DFT results

Task: estimate the PBEsol result for N-site As in indium mononitride (site fraction 1/18).
Answer: substitutional energy 1.17 eV

Q: What does PBEsol give for Al-site Zn (site 1 of 4) in ZrHfAl4C5 (space group R3m) (site fraction 1/12) (remark: doubtful)?
A: The substitutional energy is 2.72 eV.

Q: What does PET-MAD-S 1.6 (machine-learned potential) give for Au-site Ag in AuSrSi3 (space group I4mm) (site fraction 1/5)?
A: The substitutional energy is 0.94 eV.

Task: estimate the AM05 result for Co-site Mn in fluorite-type cobalt disilicide (space group Fm-3m) (site fraction 1/8) (remark: doubtful: it includes the strain energy of another functional's geometry).
Answer: substitutional energy 1.42 eV

Q: What does r2SCAN give for Ga substituting for Li (next to 8 Li) in Li3Au (space group Fm-3m) (1 in 24) (remark: doubtful: it includes the strain energy of another functional's geometry)?
A: The substitutional energy is -0.16 eV.

Task: estimate the SCAN result for Ge-site P (site 5 of 6) in Ge3Si (space group P3m1) (site fraction 1/24) (remark: doubtful: it includes the strain energy of another functional's geometry).
Answer: substitutional energy 0.34 eV

Q: What does RPBE give for Bi substituting for Ge (next to 1 Ge and 3 Si) in SiGe (space group P2/m) (1 in 12) (remark: doubtful: it includes the strain energy of another functional's geometry)?
A: The substitutional energy is 1.51 eV.

Task: estimate the PBEsol result for vanadium-site Hf in CoVSi (space group I-4m2) (at a (001) biaxial strain of -1% (ordered structure's axes), site fraction 1/8).
Answer: substitutional energy 0.42 eV

Task: estimate the PET-MAD-S 1.6 (machine-learned potential) result for Sr-site La in strontium digallide (space group P6/mmm) (site fraction 1/8).
Answer: substitutional energy -0.60 eV

Task: estimate the PBEsol result for Ta-site Zr in Co6NbTa (space group Fm-3m) (site fraction 1/4).
Answer: substitutional energy 0.36 eV

Task: estimate the PET-OMat-S (machine-learned potential) result for Cl substituting for S (site 2 of 6) in TaMo3S6Se2 (space group Pm) (1 in 12) (remark: doubtful: it includes the strain energy of another functional's geometry).
Answer: substitutional energy -0.46 eV

Task: estimate the PBE+D3(BJ) result for Al-site Mg in AlInO3 (space group P63/mmc) (site fraction 1/6) (remark: doubtful: it includes the strain energy of another functional's geometry).
Answer: substitutional energy 2.56 eV

Task: estimate the SCAN result for Ga substituting for Al (4-fold site) in Al2CS (space group P3m1) (1 in 18) (remark: doubtful: it includes the strain energy of another functional's geometry).
Answer: substitutional energy 1.06 eV

Q: What does PBE give for Ga substituting for Sn (next to 3 S and 3 Se) in Pb3Sn2S4Se (space group Cm) (1 in 6)?
A: The substitutional energy is 0.65 eV.

Q: What does AM05 give for Sn-site In in SnPdZr (space group F-43m) (site fraction 1/8) (remark: doubtful: it includes the strain energy of another functional's geometry)?
A: The substitutional energy is 1.10 eV.

Q: What does PBEsol give for Al-site Sn (next to 8 Al and 4 Nb) in Al6NbTi (space group P4/mmm) (site fraction 1/24)?
A: The substitutional energy is 0.90 eV.

Q: What does PET-OMat-S (machine-learned potential) give for Zr-site Nb in Ga3Zr (space group I4/mmm) (site fraction 1/9)?
A: The substitutional energy is 0.94 eV.

Q: What does RPBE give for Ga-site Si in zinc-blende gallium mononitride (space group F-43m) (site fraction 1/16) (remark: doubtful: it includes the strain energy of another functional's geometry)?
A: The substitutional energy is -0.27 eV.

Q: What does r2SCAN give for Pt-site Ir in PtZrSi2 (space group Pmn21) (site fraction 1/8) (remark: doubtful: it includes the strain energy of another functional's geometry)?
A: The substitutional energy is -0.20 eV.

Task: estimate the r2SCAN result for Ga substituting for Cd in CdHgS2 (space group P-4m2) (1 in 8).
Answer: substitutional energy 0.36 eV

Q: What does MACE-MPA-0 (machine-learned potential) give for P substituting for Si (next to 1 Ge and 3 Si) in GeSi3 (space group P3m1) (1 in 27)?
A: The substitutional energy is -0.05 eV.

Q: What does MACE-MPA-0 (machine-learned potential) give for Si-site Sb in Mn2SmSi2 (space group I4/mmm) (site fraction 1/10)?
A: The substitutional energy is 1.04 eV.

Task: estimate the PBE result for Cr substituting for Fe (site 1 of 2) in NiFe (space group Cmmm) (1 in 18) (remark: doubtful).
Answer: substitutional energy 0.20 eV

Task: estimate the PBEsol result for O substituting for N (site 2 of 4) in Ge3Si3N8 (space group C2) (1 in 16).
Answer: substitutional energy -0.59 eV

Q: What does PET-OMat-S (machine-learned potential) give for S-site N in Mg2SSe (space group I-4m2) (site fraction 1/8)?
A: The substitutional energy is 2.81 eV.

Q: What does PBEsol give for N-site O (site 2 of 2) in beta-trisilicon tetranitride (space group P63/m) (site fraction 1/24) (remark: doubtful: it includes the strain energy of another functional's geometry)?
A: The substitutional energy is 1.21 eV.

Task: estimate the PET-MAD-S 1.6 (machine-learned potential) result for Nb-site W in WC-type niobium(III) nitride (site fraction 1/18).
Answer: substitutional energy 2.15 eV

Task: estimate the SCAN result for Ge-site Sb (3-fold site) in SnGe2SeTe2 (space group P3m1) (site fraction 1/8) (remark: doubtful: it includes the strain energy of another functional's geometry).
Answer: substitutional energy 0.66 eV

Task: estimate the PBE result for Zr substituting for Y (site 2 of 2) in Y2TaNbO8 (space group C2) (1 in 4).
Answer: substitutional energy 2.02 eV

Q: What does r2SCAN give for Sn-site Ga in SnSi3C4 (space group P-43m) (site fraction 1/4) (remark: doubtful: it includes the strain energy of another functional's geometry)?
A: The substitutional energy is -0.25 eV.

Q: What does PET-OMAD-S (machine-learned potential) give for Mg-site Li in Ni3Mg3As4 (space group R3m) (site fraction 1/9)?
A: The substitutional energy is -0.19 eV.

Q: What does LDA give for Ag substituting for Pb in beta-PbO (space group Pbcm) (1 in 16) (remark: doubtful: it includes the strain energy of another functional's geometry)?
A: The substitutional energy is 3.06 eV.